| formula | symmetry | system | functional | remark | result |
|---|---|---|---|---|---|
| Cs₂AgGeBr₅Cl | I4mm | in the unit cell of Cs₂AgPbBr₅Cl | r²SCAN | - | mean density of states in a window of roughly ±0.2 eV centred on EF 0.167 states/eV per atom; elastic stiffness c11 26.07 GPa; elastic stiffness c12 7.47 GPa; elastic stiffness c13 9.30 GPa; elastic stiffness c33 -4.35 GPa; elastic stiffness c44 9.81 GPa |
| VCrCo₆ | P6̄m2 | - | HISS | - | mean density of states in a window of roughly ±0.2 eV centred on EF 0.384 states/eV per atom |
| Co4Ni | Immm | -2% biaxial strain in the (100) plane | vdW-DF-cx | - | mean density of states in a window of roughly ±0.2 eV centred on EF 1.076 states/eV per atom; spin polarisation of the electronic states near the Fermi level -68.92 %; largest local spin magnetic moment μ_spin 1.561 Bohr magnetons |
| Sc₂Ru₄GaTl | P4/mmm | - | PBEsol | - | mean density of states in a window of roughly ±0.2 eV centred on EF 1.211 states/eV per atom |
| Sr₂Mo₂CP₂ | C2/m | (100) biaxial strain, ε = -1% | PBEsol | - | mean density of states in a window of roughly ±0.2 eV centred on EF 0.633 states/eV per atom; strain energy Es 1.596 meV per atom; half-trace of the in-plane stress tensor (compression negative) -1.239 GPa |
| IrPt₅ | C2/m | at p = 8 GPa | OFR2 | - | mean density of states in a window of roughly ±0.2 eV centred on EF 1.526 states/eV per atom |
| Nb₄W | I4/m | - | TM | - | mean density of states in a window of roughly ±0.2 eV centred on EF 1.185 states/eV per atom |
| La₄GeSi₃ | Pmm2 | (001) biaxial strain, ε = +0.75% | r2SCAN+SOC | - | mean density of states in a window of roughly ±0.2 eV centred on EF 0.856 states/eV per atom |
| HfNi₂As₂ | I4/mmm | - | HLE17 | - | mean density of states in a window of roughly ±0.2 eV centred on EF 0.504 states/eV per atom |
| Pt3Cu3Al2 | Pmmm | - | rev-vdW-DF2 | - | mean density of states in a window of roughly ±0.2 eV centred on EF 0.241 states/eV per atom |
| BaSrIn₂Sb₂ | P3̄m1 | in the unit cell of BaSrAg₂Sb₂ | PBEsol | - | mean density of states in a window of roughly ±0.2 eV centred on EF 0.295 states/eV per atom |
| ZrTi₃Si₃Ge | Pm | - | r²SCAN | - | mean density of states in a window of roughly ±0.2 eV centred on EF 0.358 states/eV per atom |
| Hf2VSi2 | P4/mbm | - | LDA | - | mean density of states in a window of roughly ±0.2 eV centred on EF 0.500 states/eV per atom |
| Si₇C | Pm | (100) biaxial strain, ε = +1% | r²SCAN | - | mean density of states in a window of roughly ±0.2 eV centred on EF 0.050 states/eV per atom; strain energy Es 2.793 meV per atom; half-trace of the in-plane stress tensor (compression negative) 2.558 GPa |
| MnCo₃Pt₂Ni₂ | P4̄m2 | at p = 4 GPa | LDA | - | mean density of states in a window of roughly ±0.2 eV centred on EF 1.302 states/eV per atom; spin polarisation of the electronic states near the Fermi level -9.15 %; largest local spin magnetic moment μ_spin 2.854 Bohr magnetons |
| Ag₅Si | Amm2 | - | PBEsol | - | mean density of states in a window of roughly ±0.2 eV centred on EF 0.316 states/eV per atom |
| TiFeN | P4/nmm | - | PBEsol+SOC | - | mean density of states in a window of roughly ±0.2 eV centred on EF 0.596 states/eV per atom; largest local spin magnetic moment μ_spin 2.313 Bohr magnetons; maximum absolute m_orb over all atomic sites 0.053 Bohr magnetons |
| Sc₃SiCP₂N | Pm | - | PBEsol | - | mean density of states in a window of roughly ±0.2 eV centred on EF 0.059 states/eV per atom |
| In₃GaN₂As₂ | Pmm2 | - | HSEsol | - | mean density of states in a window of roughly ±0.2 eV centred on EF 0.090 states/eV per atom |
| Cu5Hg | Cmmm | - | LDA | - | mean density of states in a window of roughly ±0.2 eV centred on EF 0.284 states/eV per atom |
| Ni5AgSe | P4/mmm | on the lattice of Pd5AgSe | r2SCAN+rVV10 | - | mean density of states in a window of roughly ±0.2 eV centred on EF 1.534 states/eV per atom |
| Ti₂SnSe₆ | P3̄1m | strained +2.4% in shear between [112̄0] and [11̄00] | LDA | - | mean density of states in a window of roughly ±0.2 eV centred on EF 0.380 states/eV per atom |
| Ta₅NbC₂As₂ | Amm2 | - | r2SCAN+rVV10 | doubtful | mean density of states in a window of roughly ±0.2 eV centred on EF 0.448 states/eV per atom |
| Ir₇Ni₂ | P3̄1m | - | r²SCAN | - | mean density of states in a window of roughly ±0.2 eV centred on EF 1.177 states/eV per atom; G_VRH 185.0 GPa; VRH-averaged elastic modulus E 470.0 GPa; elastic stiffness c11 621.4 GPa; elastic stiffness c12 228.4 GPa; elastic stiffness c13 182.3 GPa |